DFT results

Calculations on TiTaVO6 (space group P42nm) with r²SCAN+U yield a minimum titanium–oxygen bond distance d_min of 1.95 Å, a minimum tantalum–oxygen bond distance d_min of 1.97 Å and a minimum vanadium–oxygen bond distance d_min of 2.01 Å.
Calculations on EuTiSiO5 (space group C2/c, No. 15) with r2SCAN yield a minimum silicon–oxygen bond distance d_min of 1.64 Å, a minimum titanium–oxygen bond distance d_min of 1.87 Å and a minimum europium–oxygen bond distance d_min of 2.36 Å.
With r2SCAN, we obtain for Y2Mg3Cu (space group R-3m) a minimum magnesium–copper bond distance d_min of 2.89 Å and a minimum yttrium–magnesium bond distance d_min of 3.37 Å.
Calculations on BaCe(AsO4)2 (space group P-3, No. 147) with r2SCAN yield a minimum arsenic–oxygen bond distance d_min of 1.65 Å, a minimum cerium–oxygen bond distance d_min of 2.23 Å and a minimum barium–oxygen bond distance d_min of 2.97 Å.
With r2SCAN, we obtain for Zr3Zn4In2 intermetallic (space group C2/m, No. 12) a smallest zinc–zinc separation d_min of 2.45 Å, a minimum zinc–indium bond distance d_min of 2.62 Å and a minimum zirconium–zinc bond distance d_min of 2.93 Å.
With r2SCAN, we obtain for MoRuGe (molybdenum ruthenium germanide) (space group P-6m2, No. 187) a minimum ruthenium–germanium bond distance d_min of 2.44 Å and a smallest molybdenum–molybdenum separation d_min of 2.81 Å.
Calculations on HgCdCl2 (mercury cadmium chloride) (space group R-3m, No. 166) with r²SCAN+rVV10 yield a minimum cadmium–chlorine bond distance d_min of 2.62 Å and a minimum mercury–chlorine bond distance d_min of 3.57 Å.
Calculations on ZrPd6Ga intermetallic (space group P4/mmm, No. 123) with r2SCAN yield a minimum palladium–gallium bond distance d_min of 2.75 Å, a smallest palladium–palladium separation d_min of 2.75 Å and a minimum zirconium–palladium bond distance d_min of 2.81 Å.
Calculations on vanadium(IV) selenide (space group P21/m, No. 11) with r²SCAN+rVV10 yield a minimum vanadium–selenium bond distance d_min of 2.46 Å.
With r²SCAN+rVV10, we obtain for ZnTlSb (zinc thallium antimonide) (space group Pnma, No. 62) a minimum zinc–antimony bond distance d_min of 2.71 Å and a minimum zinc–thallium bond distance d_min of 3.23 Å.
With r²SCAN+rVV10, we obtain for C8H7BrO2Ru (space group P-1) a minimum hydrogen–carbon bond distance d_min of 1.08 Å, a minimum carbon–oxygen bond distance d_min of 1.15 Å, a smallest carbon–carbon separation d_min of 1.42 Å, a minimum ruthenium–carbon bond distance d_min of 1.86 Å and a minimum ruthenium–bromine bond distance d_min of 2.56 Å.
Calculations on Mg3Ir2Al intermetallic (space group Fd-3m, No. 227) with r2SCAN yield a minimum iridium–aluminum bond distance d_min of 2.57 Å and a minimum magnesium–iridium bond distance d_min of 2.73 Å.
With r2SCAN, we obtain for Cs2CrPu3O12 (space group R-3m) a minimum plutonium–oxygen bond distance d_min of 1.92 Å, a minimum chromium–oxygen bond distance d_min of 1.94 Å and a minimum cesium–oxygen bond distance d_min of 3.27 Å.
Calculations on Li4Mn3FeO8 (lithium manganese iron oxide) (space group R-3m, No. 166) with r²SCAN+U yield a minimum manganese–oxygen bond distance d_min of 1.97 Å, a minimum iron–oxygen bond distance d_min of 2.04 Å and a minimum lithium–oxygen bond distance d_min of 2.04 Å.
With r²SCAN+rVV10, we obtain for C11H11IN4O (space group P-1, No. 2) a minimum hydrogen–nitrogen bond distance d_min of 1.01 Å, a minimum carbon–hydrogen bond distance d_min of 1.08 Å, a minimum carbon–oxygen bond distance d_min of 1.22 Å, a minimum carbon–nitrogen bond distance d_min of 1.29 Å, a smallest carbon–carbon separation d_min of 1.38 Å and a smallest nitrogen–nitrogen separation d_min of 1.38 Å.
Calculations on Sr5(PO4)3(OH) (space group P63, No. 173) with r2SCAN yield a minimum hydrogen–oxygen bond distance d_min of 0.97 Å, a minimum phosphorus–oxygen bond distance d_min of 1.54 Å and a minimum strontium–oxygen bond distance d_min of 2.48 Å.
Calculations on VRh8 intermetallic (space group I4/mmm, No. 139) with r2SCAN yield a smallest rhodium–rhodium separation d_min of 2.60 Å and a minimum vanadium–rhodium bond distance d_min of 2.64 Å.
With r²SCAN+rVV10, we obtain for C14H11ErN2O11 (space group P-1, No. 2) a minimum hydrogen–oxygen bond distance d_min of 0.97 Å, a minimum hydrogen–carbon bond distance d_min of 1.08 Å, a minimum carbon–oxygen bond distance d_min of 1.22 Å, a minimum nitrogen–carbon bond distance d_min of 1.33 Å, a smallest carbon–carbon separation d_min of 1.38 Å and a minimum erbium–oxygen bond distance d_min of 2.32 Å.
With r2SCAN, we obtain for Sr2Rh3Sb (strontium rhodium antimonide) (space group P63/mmc, No. 194) a minimum rhodium–antimony bond distance d_min of 2.75 Å and a smallest strontium–strontium separation d_min of 3.07 Å.
With r2SCAN, we obtain for Ti4CSe5 (space group C2/m) a minimum titanium–carbon bond distance d_min of 2.12 Å and a minimum titanium–selenium bond distance d_min of 2.50 Å.
With r2SCAN, we obtain for Ca2RhSi3 (space group Fmmm) a minimum rhodium–silicon bond distance d_min of 2.31 Å and a minimum calcium–silicon bond distance d_min of 3.16 Å.
Calculations on K2TbDyS4 (potassium terbium dysprosium sulfide) (space group P2/m, No. 10) with r²SCAN+rVV10 yield a minimum dysprosium–sulfur bond distance d_min of 2.75 Å, a minimum terbium–sulfur bond distance d_min of 2.76 Å and a minimum potassium–sulfur bond distance d_min of 3.16 Å.
With r2SCAN, we obtain for PtCu3 intermetallic (space group I4/mmm, No. 139) a smallest copper–copper separation d_min of 2.59 Å and a minimum platinum–copper bond distance d_min of 2.59 Å.
Calculations on Sr2Rh4PtB4 (strontium rhodium platinum boride) (space group Fmmm, No. 69) with r2SCAN yield a minimum rhodium–boron bond distance d_min of 2.12 Å, a minimum platinum–boron bond distance d_min of 2.22 Å and a minimum strontium–boron bond distance d_min of 3.06 Å.
With r2SCAN, we obtain for Zr2NiSi2 (zirconium nickel silicide) (space group C2/m, No. 12) a minimum nickel–silicon bond distance d_min of 2.27 Å and a minimum zirconium–silicon bond distance d_min of 2.71 Å.
Calculations on Ni4TiS4 (space group I-42m) with r2SCAN yield a minimum nickel–sulfur bond distance d_min of 2.17 Å and a minimum titanium–sulfur bond distance d_min of 2.29 Å.
With r²SCAN+rVV10, we obtain for HfZrN2I2 (space group Pmm2, No. 25) a minimum hafnium–nitrogen bond distance d_min of 2.13 Å, a minimum zirconium–nitrogen bond distance d_min of 2.14 Å, a minimum hafnium–iodine bond distance d_min of 2.94 Å and a minimum zirconium–iodine bond distance d_min of 2.96 Å.
With r2SCAN, we obtain for Sc6AgGa5 intermetallic (space group Cmmm, No. 65) a minimum scandium–gallium bond distance d_min of 2.85 Å and a minimum scandium–silver bond distance d_min of 2.92 Å.
With r2SCAN, we obtain for BaNiSnGe2 (barium nickel tin germanide) (space group I4mm, No. 107) a minimum nickel–germanium bond distance d_min of 2.46 Å, a minimum nickel–tin bond distance d_min of 2.64 Å and a minimum barium–germanium bond distance d_min of 3.41 Å.
With r²SCAN+rVV10, we obtain for Sc3Sb2Te (space group Immm, No. 71) a minimum scandium–antimony bond distance d_min of 2.89 Å and a minimum scandium–tellurium bond distance d_min of 2.93 Å.
With r2SCAN, we obtain for K2NaMgF6 (potassium sodium magnesium fluoride) (space group Fm-3m, No. 225) a minimum magnesium–fluorine bond distance d_min of 1.95 Å, a minimum sodium–fluorine bond distance d_min of 2.20 Å and a minimum potassium–fluorine bond distance d_min of 2.94 Å.
Calculations on Fe2PtCu intermetallic (space group I4/mmm, No. 139) with r2SCAN yield a smallest iron–iron separation d_min of 2.59 Å and a minimum platinum–copper bond distance d_min of 2.59 Å.